ordered Cd0.5Hg0.5S0.5Te0.5 (#8) (+3.6% [010]/[001] shear strain) was studied in r2SCAN, where its minimum optical phonon frequency ω_min at the Γ point (imaginary modes negative) equals 19.31 cm⁻¹.
CsAgTe (#194) was studied in WC, where its minimum optical phonon frequency ω_min at the Γ point (imaginary modes negative) equals 34.71 cm⁻¹.